Computed values

Formula & Symmetry & Theory & Bulk elastic modulus [GPa] \\
\hline
Lu2SnC & R-3m & PBEsol & 91 \\
KCaCu$_2$Sb$_2$ (potassium calcium copper antimonide) & P$\bar{3}$m1, no. 164 & r2SCAN+rVV10 & 44 \\
Pd6TeS8 & Fm-3m & r2SCAN+rVV10 & 92 \\
ScMgNiGa2Al10 & P4mm & PBEsol & 85 \\